Simulation summary

Crystal  Space group  System  Functional  Result
trigonal LuYbAl2O6  P-3m1, No. 164  -  MACE-MPA-0 (machine-learned potential)  lowest optical phonon at the zone centre (negative if imaginary) 66.51 cm⁻¹
tetragonal Pb4C3Ge  P-4m2, No. 115  +2% biaxial strain in the (001) plane  r2SCAN+D3(BJ)  density of states within about 0.2 eV of the Fermi level 0.214 states/eV per atom